Computed values

- orthorhombic GeSi₂ [Imm2, orthorhombic], +1.6% (001) biaxial strain, out-of-plane dimension fixed: PET-OMAD-S (machine-learned potential) (remark: without LO-TO splitting) maximum zone-center phonon frequency (no LO-TO splitting) 458 1/cm